{"compound": "orthorhombic gadolinium orthoaluminate", "method": "r²SCAN", "net magnetic moment μ [Bohr magnetons per atom]": 1.4}
{"compound": "CrAu8Ag2(100)", "space_group": "P-1, No. 2", "system": "slab thickness = 9.8 Å", "method": "r²SCAN", "remark": "not the ground state", "net magnetic moment μ [Bohr magnetons per atom]": 0.4}
{"compound": "Zr2Ti2CrN5", "space_group": "I4/mmm", "method": "PBEsol", "net magnetic moment μ [Bohr magnetons per atom]": 0.2}
{"compound": "La3Co3Bi", "space_group": "P63/m, No. 176", "method": "HSE06", "remark": "doubtful", "net magnetic moment μ [Bohr magnetons per atom]": 0.5}
{"compound": "MgMnGe", "space_group": "P4/nmm", "system": "(100) surface, 5.7 Å film", "method": "LDA", "net magnetic moment μ [Bohr magnetons per atom]": 0.9}
{"compound": "hexagonal Ni3In", "method": "PBEsol+SOC", "net magnetic moment μ [Bohr magnetons per atom]": 0.1}
{"compound": "Ni6AgCu", "space_group": "P-1", "method": "HISS", "net magnetic moment μ [Bohr magnetons per atom]": 0.6}
{"compound": "V2WSi6(001)", "space_group": "C222, No. 21", "system": "slab thickness = 12.7 Å", "method": "r²SCAN", "net magnetic moment μ [Bohr magnetons per atom]": 0.2}
{"compound": "FeCo2Pt(110)", "space_group": "P4mm, No. 99", "system": "slab thickness = 3.7 Å", "method": "PBEsol", "net magnetic moment μ [Bohr magnetons per atom]": 1.8}
{"compound": "V4Au2CN", "space_group": "P-3m1", "system": "(10-10) surface, 5.0 Å film", "method": "r²SCAN", "remark": "doubtful", "net magnetic moment μ [Bohr magnetons per atom]": 0.4}
{"compound": "FeRhPdZn(110)", "space_group": "F-43m, No. 216", "system": "slab thickness = 4.2 Å", "method": "PBEsol+SOC", "net magnetic moment μ [Bohr magnetons per atom]": 1.0}
{"compound": "CoPt2Pd", "space_group": "R-3m, No. 166", "method": "HSE06", "net magnetic moment μ [Bohr magnetons per atom]": 0.8}